| compound | case | theory | remark | lowest of the three principal elastic dipole components, charge +2, Fermi level pinned to the VBM (positive = lattice dilation) [eV] | middle eigenvalue of the elastic dipole tensor, charge state +2, EF at the valence band maximum (positive for lattice expansion) [eV] | largest elastic dipole eigenvalue at charge +2, Fermi energy at the valence-band maximum (positive if the lattice expands) [eV] |
|---|---|---|---|---|---|---|
| 3C-SiC | P_Si–V_C pair, minimum-energy configuration at every charge state | r2SCAN | not checked against measurements | -6.3 | -6.3 | 7.8 |